Q: What does HSE give for NaMgPO4 (I-4, #82) (pressure: 20 GPa)?
A: The a is 4.985 Å, the c-axis lattice parameter is 6.237 Å, the theoretical density is 3.049 g/cm^3, the average nearest-neighbor distance is 1.651 Å and the P-site bond length averaged over the 4 nearest neighbours is 1.519 Å.

Q: What does r²SCAN give for VWMoRu (F-43m, #216) (remark: without LO-TO splitting)?
A: The maximum zone-center phonon frequency (no LO-TO splitting) is 241 cm-1.

Q: What does r2SCAN+D3(BJ) give for hexagonal Sb2Te (uniaxial strain ∥ [1-100]: +0.8%)?
A: The average transverse strain is -0.348 %.

Task: estimate the GGA-PBEsol result for Cu2HgSiS4 (Pc).
Answer: m_h* (harmonic average over directions) 0.424 m₀, Hill shear modulus 29.87 GPa, Hill Young's modulus E_H 79.95 GPa, Poisson's ratio from the Hill-averaged bulk and shear moduli 0.338 and v_L (polycrystal) 4.781 km/s